DFT results

We ran DFT-r2SCAN on Ga$_{5}$Pt$_{2}$ (#15) and found that its bare Drude plasma energy is 3.50 eV, its lowest bare plasma energy over all polarisations is 3.14 eV, its energy of the lowest plasmon mode is 15.16 eV, its solar energy absorption of an opaque layer is 39 %, its daylight transmission at 10 nm thickness is 13 % and its spectral width of the hyperbolic regime is 0.00 eV.